Computed values

| Formula | System | Method | Remark | Result |
|---|---|---|---|---|
| CH$_{3}$C(CH)CH$_{2}$* + O* → CH$_{3}$C(CH)CH* + OH* on Mo(110) | - | r2SCAN+rVV10//rev-vdW-DF2 | not checked against measurements | energy change of the surface reaction, each species adsorbed on its own 0.66 eV |
| methylated amorphous SiO2 (a model of SiOCH), with 2.8 Si-CH3 and 1.4 OH per nm² | reaction Mo(MeCp)(CO)2(NO) → Mo(MeCp)(CO)(NO)* + CO (Mo(MeCp)(CO)2(NO) = dicarbonyl(methylcyclopentadienyl)(nitrosyl)molybdenum), 1.45 nm² cell | ωB97M-V//r2SCAN+rVV10 | not checked against measurements; one patch of a glass that a learned potential made; the slab may have a lower form | reaction energy including product desorption, relative to the separated reactants 0.72 eV |
| splitting of Ru(CO)$_{2}$* into co-products Ru(CO)* and CO* on the (10-11) face of ruthenium | - | rev-vdW-DF2 | this method puts whole depositions too far uphill | energy change of the surface reaction, each species adsorbed on its own -0.04 eV |
| reaction CO* → C* + O* on Si-terminated CoSi2(111) precovered with 3.6 CO per nm² | lateral cell area: 1.12 nm² | rev-vdW-DF2 | not checked against measurements | energy change of the surface reaction, each species adsorbed on its own 1.62 eV |
| surface reaction cyclo[C(CH$_{3}$)(O)CHCHCHCH](a) → CH$_{3}$C(O)CHCHCHCH(a) on the Ir(211) facet | - | rev-vdW-DF2 | not checked against measurements | energy change of the surface reaction, each species adsorbed on its own -0.10 eV |
| TaF5* + SiI3* → TaF4* + SiFI3* step on the (10-12) surface of TaSi2 with Si termination | - | optB88-vdW//rev-vdW-DF2 | this method puts whole depositions too far uphill | energy change of the surface reaction, each species adsorbed on its own 0.49 eV |
| the reaction CH3N(CH)CH3* + O* → CH3N(C)CH3* + OH* on W(110) | - | RPBE//rev-vdW-DF2 | not checked against measurements | energy change of the surface reaction, each species adsorbed on its own 0.65 eV |
| a-Al$_{2}$O$_{3}$ with a surface OH coverage of 7.2 per nm² | reaction O-H* + MoO2Cl2 → O-MoO2Cl* + HCl at a full inhibitor layer of acetylacetone (enol) (bound by Hacac + OH* → C5H7O2* + H2O; 3.6 per nm²), less one molecule per cell,, slab cell with a surface area of 1.11 nm² | r2SCAN+rVV10 | not checked against measurements; one patch of a glass that a learned potential made; the slab has a lower form | E(adsorbed products) − E(separated reactants) -0.99 eV; reaction energy including product desorption, relative to the separated reactants -0.80 eV |
| elementary step SiClI* → SiCl* + I* over the silicon-terminated (021) facet of C49-phase TiSi$_{2}$ (axis convention a < c < b) | - | optB88-vdW//rev-vdW-DF2 | not checked against measurements | energy change of the surface reaction, each species adsorbed on its own -0.73 eV |
| bond scission of adsorbed CH$_{3}$N(CH$_{2}$)CHC(CH$_{2}$)O that gives CH$_{2}$N(CH$_{2}$)CHC(CH$_{2}$)O* and H* on copper (111) | - | r2SCAN+rVV10//rev-vdW-DF2 | not checked against measurements | energy change of the surface reaction, each species adsorbed on its own 0.40 eV |
| amorphous Si$_{2}$N$_{2}$O with 1.7 × 10¹⁴ NH$_{2}$/cm², 3.4 × 10¹⁴ OH/cm² and 3.4 × 10¹⁴ NH/cm² | etch step (*O)SiF3 + HF(g) → *OH + SiF4(g) (HF breaking the last Si-O back bond; once the site has reacted with 2 HF; the site also has a dative bond to *NH2), at the Si that starts bonded to F at 1.64, F at 1.64, F at 1.67, N at 1.75 and O at 1.77 Å, whose 1.77 Å bond breaks, 1.18 nm² cell | r2SCAN+rVV10 | not checked against measurements; its edge-sharing tetrahedra may be unusually reactive; one patch of a glass that a learned potential made; one site of one small amorphous model; other bonds change too; the reference surface relaxed to a lower form; the surface is metastable, as it has a lower form | energy of reaction for infinitely separated reactants and products -0.30 eV; E(adsorbed products) − E(separated reactants) -0.62 eV; E$_{des}$ of the gaseous product 0.33 eV |
| CH$_{3}$C(O)$_{2}$CHC(CH$_{3}$)O(ad) → acac(ad) + O(ad) on rhodium (211) | acac: acetylacetonate | RPBE//rev-vdW-DF2 | not checked against measurements | energy change of the surface reaction, each species adsorbed on its own -1.57 eV |